Within rev-vdW-DF2, the reaction Al(N(CH3)2)2(MeCp)* → Al(N(CH3)2)2* + (MeCp)* on Al-terminated D023-ZrAl3(110) (remark: this method puts whole depositions too far uphill) is found to have a reaction energy at infinite separation of the adsorbed species of -0.24 eV.
Within PBE0-D3(BJ) on r2SCAN+rVV10 geometries, the reaction Se-Se + H2 → Se-H + H-Se of one molecule with one Se-Se bond in glassy GeSe2 (at one 2.31 Å bond picked for a low transition state and for a low product, with the attacked Se bonded to 1 Se and 1 Ge, and the leaving Se to 1 Se and 1 Ge at an angle of 100° to the bond) (remark: the same calculation in r2SCAN+rVV10 missed its lab check on reaction energies; a learned potential made the glass) is found to have a product-state energy with the free molecule plus empty glass as the zero of energy (negative = more stable) of -0.41 eV.
Within r2SCAN+rVV10//rev-vdW-DF2, *H2O → *OH + *H on Mo(321) predosed with chlorine to 7.2 atoms nm⁻² (1.11 nm² surface supercell) (remark: not checked against measurements) is found to have a reaction energy at infinite separation of the adsorbed species of -1.43 eV.
Within RPBE//rev-vdW-DF2, the reaction hfac* → CF3C(O)CC(CF3)O* + H* on Al/Cu-terminated θ-CuAl2(101) (hfac: hexafluoroacetylacetonate) (remark: not checked against measurements; the surface itself rearranges) is found to have a reaction energy at infinite separation of the adsorbed species of 0.41 eV.
The reaction Cl(g) + H* → HCl(g) (abstraction by a radical) at a surface Sn atom next to Ge on hydrogen-terminated Ge(001)-2×1 surface (surface cell area 2.56 nm²) was studied in RPBE//r2SCAN+rVV10 (remark: not checked against measurements), where its reaction energy ΔE, separated reactants → separated products equals -1.87 eV, its reaction energy ΔE, separated reactants → adsorbed products (before desorption) equals -1.74 eV and its desorption energy of the gas-phase product equals -0.13 eV.
CH3OH* to CH3* + OH* conversion on a chd-precovered Ru(10-15) surface (1.2 chd per nm²) (1.69 nm² cell, chd: 1,3-cyclohexadiene) was studied in rev-vdW-DF2 (remark: not checked against measurements), where its reaction energy at infinite separation of the adsorbed species equals -1.22 eV.
Within r2SCAN+rVV10//rev-vdW-DF2, scission of surface-bound Hf(NH3)I into surface-bound HfI and NH3 on the Hf/N termination of HfN(100) (remark: this method puts whole depositions too far uphill) is found to have a reaction energy at infinite separation of the adsorbed species of 0.10 eV.
Within rev-vdW-DF2, the reaction NiCp(NO)* → Ni(NO)* + (Cp)* on Al-terminated Ni2Al3(10-11) (remark: this method puts whole depositions too far uphill; a ligand is bound by another atom than usual) is found to have a reaction energy at infinite separation of the adsorbed species of -0.59 eV.
H abstraction from CH3OH* forming CH3O* and H* on Rh(111) functionalized with 1.9 acac per nm² (1.57 nm² cell, acac: acetylacetonate) was studied in RPBE//rev-vdW-DF2 (remark: not checked against measurements), where its reaction energy at infinite separation of the adsorbed species equals 0.22 eV.
the reaction IrO(Cp)* → IrO* + (Cp)* on Ir(100) was studied in optB88-vdW//rev-vdW-DF2 (remark: this method puts whole depositions too far uphill; an adsorbate's ring lies on the surface, and has nearly left its metal), where its reaction energy at infinite separation of the adsorbed species equals -1.33 eV.
Within optB88-vdW//rev-vdW-DF2, the reaction CCCC(CF)O* → CCCC(C)O* + F* on Al/Cu-terminated η2-CuAl(001) (axes b < c < a) (remark: not checked against measurements; the surface itself rearranges) is found to have a reaction energy at infinite separation of the adsorbed species of -2.15 eV.
Within rev-vdW-DF2, the reaction Si(CH3)2(N(C(CH3)(NCH3))(CH3))* → Si(CH3)(N(C(CH3)(NCH3))(CH3))* + CH3* on Co(0001) (remark: not checked against measurements) is found to have a reaction energy at infinite separation of the adsorbed species of -0.02 eV.
The reaction H* + H* → H2(g) (recombinative desorption) at two top atoms that face each other across a trough (Ge-H and Ge-H) on Si(110):H (surface cell area 1.25 nm²) was studied in rev-vdW-DF2//r2SCAN+rVV10 (remark: not checked against measurements), where its E_rxn to fully separated products equals 1.59 eV, its reaction energy ΔE before by-product desorption, products adsorbed equals 1.57 eV and its desorption energy of the gas-phase product equals 0.03 eV.
The reaction SiH2Cl2 → SiH2Cl* + Cl* (dissociative adsorption) on clean Pd(111) (surface cell area 1.05 nm²) was studied in rev-vdW-DF2//r2SCAN+rVV10 (remark: not checked against measurements; its electronic state is in doubt; other bonds change too), where its product energy referenced to the separated reactants equals -1.92 eV.
the decomposition of chemisorbed or physisorbed CH3C(CH)OH to surface-bound CH3C(CH)O and H on Al/Ru-terminated RuAl(110) was studied in RPBE//rev-vdW-DF2 (remark: not checked against measurements), where its reaction energy at infinite separation of the adsorbed species equals -0.80 eV.
The reaction O-SiH2I* + H2O2 → O-SiHI(OH)* + H2O (oxidant's insertion; following O-H* + SiH2I2 → O-SiH2I* + HI; the grafted Si is bonded to one O of the surface) on SiO2(101) (α-cristobalite, 4.9 single silanols/nm²) (1.63 nm² surface cell) was studied in HSE06-D3(BJ)//r2SCAN+rVV10 with a CCSD(T) cluster correction (remark: not checked against measurements; other bonds change too), where its overall reaction energy ΔE (isolated reactants → isolated products) equals -5.07 eV, its ΔE (separated reactants → adsorbed products, before desorption) equals -5.76 eV and its E_des of the gas-phase product equals 0.69 eV.
The etch step F2(g) → F (on the site's neighbour Ge) + F (on the site's own Ge), with the surface's Ge-Ge (the named bond) parted (the first reaction of F2 near the Ge-Ge chain bond of (*Ge)(*GeH)2GeF) on H-terminated Ge(110) (one H per surface Ge atom) (1.36 nm² supercell) was studied in RPBE//r2SCAN+rVV10 (remark: not checked against measurements), where its relative energy of the product (separated reactants = 0) equals -4.69 eV.
Within rev-vdW-DF2, cleavage of a bond to H in SiHN(CH2CH(CH3)(O))(CH3)2* forming SiN(CH2CH(CH3)(O))(CH3)2* and H* on nickel (111) (remark: not checked against measurements) is found to have a reaction energy at infinite separation of the adsorbed species of -0.26 eV.
Within rev-vdW-DF2, the reaction Mo(N(CH3)2)4* → Mo(CH3NCH2)(N(CH3)2)3* + H* on Si-terminated tetragonal MoSi2(112) (remark: this method puts whole depositions too far uphill) is found to have a reaction energy at infinite separation of the adsorbed species of -0.29 eV.
Al(C2H5)2F_ads → Al(C2H5)2_ads + F_ads on aluminum-terminated NiAl(100) was studied in optB88-vdW//rev-vdW-DF2 (remark: this method puts whole depositions too far uphill), where its reaction energy at infinite separation of the adsorbed species equals -0.11 eV.
Within r2SCAN+rVV10//rev-vdW-DF2, the reaction Zr(MeCp)2* → Zr(MeCp)* + (MeCp)* on Si-terminated ZrSi2(021) (axes c < a < b) (remark: this method puts whole depositions too far uphill) is found to have a reaction energy at infinite separation of the adsorbed species of -0.33 eV.
scission of surface-bound SiH2N(CH3)2 into surface-bound N(CH3)2 and SiH2 on the Co/Si termination of CoSi2(110) was studied in optB88-vdW//rev-vdW-DF2 (remark: not checked against measurements), where its reaction energy at infinite separation of the adsorbed species equals -0.11 eV.
Si3H8(ads) → SiH3SiH2SiH2(ads) + H(ads) over Si-precovered (14.4 per nm²) Ru/Si-terminated RuSi(110) of the CsCl type (0.97 nm² surface supercell) was studied in rev-vdW-DF2 (remark: not checked against measurements; the surface itself rearranges), where its reaction energy at infinite separation of the adsorbed species equals -0.44 eV.
Within PBE0-D3(BJ) on r2SCAN+rVV10 geometries, the reaction In-O + H2 → In-H + H-O of one molecule with one In-O bond in glassy In2O3 (3-bond average, typical sites) (remark: the same calculation in r2SCAN+rVV10 missed its lab check on reaction energies; a learned potential made the glass; the search is unsure in glasses with a metal; reducing the cations instead may be far more favourable) is found to have a product-state energy with the free molecule plus empty glass as the zero of energy (negative = more stable) of 1.00 eV.
SiH3CH3* → SiH2CH3* + H* on Si-precovered Ni/Si-terminated NiSi(111) (2.6 Si/nm²) (1.16 nm² surface supercell) was studied in RPBE//rev-vdW-DF2 (remark: not checked against measurements), where its reaction energy at infinite separation of the adsorbed species equals -0.71 eV.
The ligand transfer F* + SiHCl(CH3)2 → Cl* + SiHF(CH3)2, which hands Cl to a top Ga atom (originally bonded to 3 N and 3 F) on GaN (0001) slab carrying 0.75 F per top Ga (surface unit cell of 1.40 nm²) was studied in r2SCAN+rVV10 (remark: not checked against measurements; other bonds change too; the polar slab has an unscreened field), where its reaction energy from the deepest bound state found to the separated products equals 1.43 eV.
Within HSE06-D3(BJ)//r2SCAN+rVV10, the etch step (*Si)GeCl3 + *Si-Cl → *Si-*Si + GeCl4(g), where the two that stay were already bonded before the step (GeCl4 leaving, with a neighbour's Cl; once the site has reacted with 2 Cl2; Ge in place of the reacting Si atom) on Si(100)-(2×1):Cl with one Cl on each dimer atom (surface unit cell of 1.18 nm²) (remark: not checked against measurements; includes the strain of a crowded layer; the atom is taken from another neighbour than the equation's) is found to have a ΔE to separated products, best site found of -0.05 eV.
the decomposition of chemisorbed or physisorbed SiF3 to surface-bound SiF2 and F on Si/Ti-terminated Ti5Si3(0001) was studied in rev-vdW-DF2 (remark: not checked against measurements; the program warned about an electronic state), where its reaction energy at infinite separation of the adsorbed species equals -0.90 eV.
Within rev-vdW-DF2, the reaction SiHCl3* → SiHCl2* + Cl* on Si-terminated PtSi(011) (axes b < a < c) precovered with 15.8 Si per nm² (1.58 nm² cell) (remark: not checked against measurements; the surface itself rearranges; the layer rearranges into a lower form than its reference; the layer rearranges into a higher form than its reference, and a lower one may exist; the search may have missed a lower arrangement of the layer) is found to have a reaction energy at infinite separation of the adsorbed species of -1.18 eV.
The reaction Si-CH3 + H2S → Si-SH + CH4 of one molecule with one Si-CH3 bond in organosilicate glass (SiCOH) with one methyl group to each Si (modelled as Si22C22O33H66) (at one 1.85 Å bond picked for a low transition state, with the attacked Si bonded to 2 O and 2 C, and the leaving C to 3 H and 1 Si at angles of 111°, 111° and 113° to the bond) was studied in rev-vdW-DF2 on r2SCAN+rVV10 geometries (remark: the same calculation in r2SCAN+rVV10 missed its lab check on reaction energies; the glass is a bond-switching model), where its E(reacted glass) + E(gas-phase by-product) − E(pristine glass) − E(gas-phase reactant) equals -0.67 eV.
the reaction Mo(HN(CH3)2)(N(CH3)2)3N* → Mo(N(CH3)2)3N* + HN(CH3)2* on Mo/N-terminated β-Mo2N(001) was studied in RPBE//rev-vdW-DF2 (remark: this method puts whole depositions too far uphill), where its reaction energy at infinite separation of the adsorbed species equals -2.33 eV.
Within RPBE//rev-vdW-DF2, the reaction SiH3CH3* → SiH2CH3* + H* on Si-terminated Mo3Si(110) precovered with 17.7 F per nm² (1.35 nm² cell) (remark: not checked against measurements; the surface itself rearranges; the layer rearranges into a higher form than its reference, and a lower one may exist; an adsorbed state may be short-lived) is found to have a reaction energy at infinite separation of the adsorbed species of 1.91 eV.